Simulation summary

| compound | space group | system | functional | result |
|---|---|---|---|---|
| Li3PS2Se2 | Fmm2 | (110) surface, 14.4 Å film | PET-OMAD-S (machine-learned potential) | surface energy per unit area 0.32 J/m2 |
| (110)-oriented MnCo2Ge surface | Fm-3m | 4.0 Å film | PBEsol | magnetization M 1.14 μB/atom |
| CdTiCl6 | - | sheet | PBEsol | a 6.431 Å; avg. NN distance rNN 2.376 Å; separation of the outermost nuclei along the surface normal 2.769 Å; average distance between Cl and its 2 nearest neighbours 2.477 Å |
| TiMnPd2Sb2 | R3m | neutral Pd-on-Ti antisite, 24-atom cell, from the pure elements | LDA | ΔEf 1.19 eV |